DFT results

When Al4AuCu [I422] is calculated with r2SCAN (remark: doubtful), the electronic DOS in a window of about ±0.2 eV centered on the Fermi energy is 0.336 states/eV per atom. When Hf2InN [R-3m, #166] is calculated with r2SCAN-L, the electronic DOS in a window of about ±0.2 eV centered on the Fermi energy is 0.373 states/eV per atom and the Fermi-surface average of v_F is 4.606 10⁵ m/s. We ran LDA on LiCu6Ge [P-6m2, #187] (using the PdCu6Ge cell parameters) and found that its electronic DOS in a window of about ±0.2 eV centered on the Fermi energy is 0.294 states/eV per atom. We ran HSE06 on RhCu5 [P4/mmm] and found that its electronic DOS in a window of about ±0.2 eV centered on the Fermi energy is 0.386 states/eV per atom. We ran r2SCAN+rVV10 on WPtS3Se [P3m1, #156] and found that its electronic DOS in a window of about ±0.2 eV centered on the Fermi energy is 0.150 states/eV per atom. We ran LDA (VWN) on Cu4AgIn [C2/m, #12] (using the Au4AgIn cell parameters) and found that its electronic DOS in a window of about ±0.2 eV centered on the Fermi energy is 0.351 states/eV per atom. When La2InCuSi2 [P-6m2, #187] (using the La2AgCuSi2 cell parameters) is calculated with HSE06, the electronic DOS in a window of about ±0.2 eV centered on the Fermi energy is 0.550 states/eV per atom. When Sc3MgAg2 [P4/mmm, #123] is calculated with AM05, the electronic DOS in a window of about ±0.2 eV centered on the Fermi energy is 1.029 states/eV per atom. We ran WC on YPdGe2 [R-3m, #166] and found that its electronic DOS in a window of about ±0.2 eV centered on the Fermi energy is 0.369 states/eV per atom and its Fermi-surface average of v_F is 5.715 10⁵ m/s. We ran PBEsol on Cr3Co [Pmmm] (remark: doubtful) and found that its electronic DOS in a window of about ±0.2 eV centered on the Fermi energy is 1.129 states/eV per atom. When YbIn2Sb2 [P-3m1, #164] is calculated with PBEsol, the electronic DOS in a window of about ±0.2 eV centered on the Fermi energy is 1.241 states/eV per atom. We ran HSE12s on LaAlGe [I41md] and found that its electronic DOS in a window of about ±0.2 eV centered on the Fermi energy is 0.123 states/eV per atom. We ran rVV10 on ordered Hf0.5Ti0.5SeTe [P-3m1, #164] and found that its electronic DOS in a window of about ±0.2 eV centered on the Fermi energy is 0.518 states/eV per atom, its Hill shear modulus is 21.38 GPa, its E_VRH is 53.10 GPa, its elastic stiffness coefficient c11 is 82.81 GPa, its elastic stiffness coefficient c12 is 17.70 GPa and its elastic stiffness coefficient c13 is 17.13 GPa. We ran r2SCAN+D3(BJ) on LaAgGa2Al [I-4m2, #119] and found that its electronic DOS in a window of about ±0.2 eV centered on the Fermi energy is 0.233 states/eV per atom. We ran PBEsol on Cu2HgGeSe2Te2 [Fmm2, #42] (under biaxial strain of -1.6% in the (010) plane) and found that its electronic DOS in a window of about ±0.2 eV centered on the Fermi energy is 0.077 states/eV per atom, its energy difference ΔE with respect to the unstrained lattice is 4.062 meV per atom and its ⟨σ_∥⟩ (tension positive) is -1.638 GPa. When LaInSi2 [P-3m1] (-4.5% biaxial strain in the (11-20) plane) is calculated with AM05, the electronic DOS in a window of about ±0.2 eV centered on the Fermi energy is 0.341 states/eV per atom. We ran r2SCAN+rVV10 on Zr5Co [P4/mmm, #123] ([100]–[001] shear strain: +3%) and found that its electronic DOS in a window of about ±0.2 eV centered on the Fermi energy is 1.050 states/eV per atom, its energy difference ΔE with respect to the unstrained lattice is 2.814 meV per atom and its shear stress τ is 1.448 GPa. When Pt2AgAu [P2/m] (+2% biaxial strain in the (001) plane) is calculated with r2SCAN+SOC, the electronic DOS in a window of about ±0.2 eV centered on the Fermi energy is 0.513 states/eV per atom, the Fermi-surface average of v_F is 5.404 10⁵ m/s and the ⟨σ_∥⟩ (tension positive) is 5.482 GPa. When Ti2Se [P63/mmc] is calculated with revTPSS, the electronic DOS in a window of about ±0.2 eV centered on the Fermi energy is 0.584 states/eV per atom. We ran PBEsol on ZrNbMo4 [P-3m1, #164] (using the WNbMo4 cell parameters) and found that its electronic DOS in a window of about ±0.2 eV centered on the Fermi energy is 0.605 states/eV per atom. We ran r2SCAN on MnHfN2 [P3m1, #156] (remark: doubtful: a missing or small moment may come from starting with too little spin, or none) and found that its electronic DOS in a window of about ±0.2 eV centered on the Fermi energy is 0.536 states/eV per atom and its Fermi-surface average of v_F is 3.199 10⁵ m/s. When Y2Ir3Ga [R-3m, #166] is calculated with r2SCAN, the electronic DOS in a window of about ±0.2 eV centered on the Fermi energy is 0.528 states/eV per atom, the directionally averaged bare plasma frequency is 3.881 eV, the unscreened plasma energy in the basal plane is 3.225 eV, the Drude ħω_p (c-axis component) is 4.939 eV, the ρ_0λ averaged over transport directions is 15.77 10⁻¹⁶ Ω m² and the resistivity–mean free path product in the basal plane is 20.99 10⁻¹⁶ Ω m². We ran r2SCAN on Mg2NiAu [Fm-3m, #225] (using the Mg2NiCu cell parameters) and found that its electronic DOS in a window of about ±0.2 eV centered on the Fermi energy is 0.385 states/eV per atom, its Fermi-surface average of v_F is 8.759 10⁵ m/s and its largest single-site spin moment (m_max) is 0.000 μ_B. We ran SOGGA on IrPtCu2Al4 [P3m1] and found that its electronic DOS in a window of about ±0.2 eV centered on the Fermi energy is 0.291 states/eV per atom.